First-principles data

Compound & Case & Functional & Result \\
\hline
two-atom system of uncharged B and Te in free space & most stable electronic state found within the spin-unrestricted approach & scalar-relativistic r2SCAN & ⟨S²⟩ at 1 Å 0.76; ⟨S²⟩ at 1.1 Å 0.76; ⟨S²⟩ at 1.2 Å 0.76; ⟨S²⟩ at 1.3 Å 0.76; ⟨S²⟩ at 1.4 Å 0.76; ⟨S²⟩ at 1.5 Å 0.77 \\
two-atom system of uncharged P and S in free space & most stable electronic state found within the spin-unrestricted approach & scalar-relativistic r2SCAN & ⟨S²⟩ at 0.4 Å 3.76; ⟨S²⟩ at 0.45 Å 3.76; ⟨S²⟩ at 0.5 Å 3.76; ⟨S²⟩ at 0.6 Å 0.75; ⟨S²⟩ at 0.7 Å 0.75; ⟨S²⟩ at 0.8 Å 0.75 \\
an isolated pair of neutral Cr and Hg atoms & lowest electronic state found, spin-unrestricted & scalar-relativistic r2SCAN & ⟨S²⟩ at 1.3 Å 12.01; ⟨S²⟩ at 1.4 Å 12.02; ⟨S²⟩ at 1.5 Å 12.02; ⟨S²⟩ at 1.6 Å 12.01; ⟨S²⟩ at 1.8 Å 12.01; ⟨S²⟩ at 2 Å 12.01 \\
two-atom system of uncharged Cd and Sb in free space & most stable electronic state found within the spin-unrestricted approach & scalar-relativistic r2SCAN & ⟨S²⟩ at 0.35 Å 3.76; ⟨S²⟩ at 0.4 Å 3.76; ⟨S²⟩ at 0.45 Å 3.76; ⟨S²⟩ at 0.5 Å 1.75; ⟨S²⟩ at 0.6 Å 0.75; ⟨S²⟩ at 0.7 Å 0.76 \\
two-atom system of uncharged K and Kr in free space & most stable electronic state found within the spin-unrestricted approach & scalar-relativistic r2SCAN & ⟨S²⟩ at 0.25 Å 0.75; ⟨S²⟩ at 0.3 Å 0.75; ⟨S²⟩ at 0.35 Å 0.75; ⟨S²⟩ at 0.4 Å 0.75; ⟨S²⟩ at 0.45 Å 0.75; ⟨S²⟩ at 0.5 Å 0.75 \\
two-atom system of uncharged Si and Ga in free space & most stable electronic state found within the spin-unrestricted approach & scalar-relativistic r2SCAN & ⟨S²⟩ at 0.2 Å 0.75; ⟨S²⟩ at 0.25 Å 0.75; ⟨S²⟩ at 0.3 Å 0.75; ⟨S²⟩ at 0.35 Å 0.75; ⟨S²⟩ at 0.4 Å 0.75; ⟨S²⟩ at 0.45 Å 0.75 \\
two-atom system of uncharged Li and Cu in free space & most stable electronic state found within the spin-unrestricted approach & scalar-relativistic r2SCAN & ⟨S²⟩ at 1.3 Å 0.00; ⟨S²⟩ at 1.4 Å 0.00; ⟨S²⟩ at 1.5 Å 0.00; ⟨S²⟩ at 1.6 Å 0.00; ⟨S²⟩ at 1.8 Å 0.00 \\
an isolated pair of neutral Ti and Se atoms & lowest electronic state found, spin-unrestricted & scalar-relativistic r2SCAN & ⟨S²⟩ at 2 Å 2.04 \\
an isolated pair of neutral Sr and In atoms & lowest electronic state found, spin-unrestricted & scalar-relativistic r2SCAN & ⟨S²⟩ at 0.7 Å 3.77; ⟨S²⟩ at 0.8 Å 0.77; ⟨S²⟩ at 0.9 Å 0.76; ⟨S²⟩ at 1 Å 0.76; ⟨S²⟩ at 1.1 Å 0.76; ⟨S²⟩ at 1.2 Å 0.76 \\
two-atom system of uncharged Xe and Os in free space & most stable electronic state found within the spin-unrestricted approach & scalar-relativistic r2SCAN & ⟨S²⟩ at 0.4 Å 0.00; ⟨S²⟩ at 0.45 Å 0.00; ⟨S²⟩ at 0.5 Å 0.00; ⟨S²⟩ at 0.6 Å 2.02; ⟨S²⟩ at 0.7 Å 0.00; ⟨S²⟩ at 0.8 Å 0.00 \\
two-atom system of uncharged B and Cl in free space & most stable electronic state found within the spin-unrestricted approach & scalar-relativistic r2SCAN & ⟨S²⟩ at 1.3 Å 0.00; ⟨S²⟩ at 1.4 Å 0.00 \\
two-atom system of uncharged Sc and As in free space & most stable electronic state found within the spin-unrestricted approach & scalar-relativistic r2SCAN & ⟨S²⟩ at 0.6 Å 2.01; ⟨S²⟩ at 0.7 Å 2.01; ⟨S²⟩ at 0.8 Å 2.01; ⟨S²⟩ at 0.9 Å 2.01; ⟨S²⟩ at 1 Å 2.01; ⟨S²⟩ at 1.1 Å 2.00 \\